First-principles data

compound	space group	functional	energy of mixing from YCuO2 and LaCuO2 in the R-3m structure [meV/atom]
monoclinic lanthanum yttrium copper oxide (La2YCu3O6)	C2/m, no. 12	r²SCAN	8.125